Calculations on As_N in aluminium nitride (charge +2, spin 1, about Cs symmetry, nucleus: As with 4 Al at 2.31 to 2.49 Å, part of the defect and with the most spin) with r2SCAN on HSE06 geometries yield a quadrupole coupling eQVzz/h of ⁷⁵As of -277 MHz and a net spin on the atom (in its Voronoi cell) of 0.913 electrons.